According to a hydrogen-like model (on r2SCAN's band mass), a sodium vacancy in Na3As in P63cm (remark: a hydrogen-like estimate) has an acceptor ionization energy of 0.12 eV and an energy separation between the deepest defect level and the nearest band edge of 0.12 eV.